ωB97M-V/SMD//B3LYP-D4 run on the first transition state in the aqueous oxidation of the In-As bond of In(OH)2(H2O)-AsH2 (a cluster model of InAs) by H2O2, 1 further explicit water, etchant at 1 mol/L, multistep oxidation; at this point: As-O forms and O-O breaks (remark: probably too high, as this functional overestimates saddles with a long O-O bond) finished: In(central)–As(leaving) Wiberg index = 0.82, intrinsic atomic orbital (IAO) charge on the In center = 1.33 e, q_IAO(leaving As) = 0.01 e
ωB97M-V/SMD//B3LYP-D4 run on second intermediate state on the reaction path for In–As bond rupture by HF in water-solvated In(OH)2(H2O)-AsH2 (cluster model for InAs), 4 further explicit waters, etchant at 1 mol/L, a path on which the metal first binds the new group; at this point: with the bond whole and a new group other than water on the metal finished: In(central)–As(leaving) Wiberg index = 0.45, intrinsic atomic orbital (IAO) charge on the In center = 1.48 e, q_IAO(leaving As) = 0.27 e, WBI(In–F, new bond) = 0.42
ωB97M-V/SMD//B3LYP-D4 run on second activated complex formed when an aqueous OH⁻ ion cleaves the indium–arsenic bond of the InAs model compound In(OH)2(H2O)-AsH2, no further explicit waters, etchant at 1 mol/L, hydrolysis; at this point: H transfer finished: In(central)–As(leaving) Wiberg index = 0.05, intrinsic atomic orbital (IAO) charge on the In center = 1.61 e, q_IAO(leaving As) = -0.42 e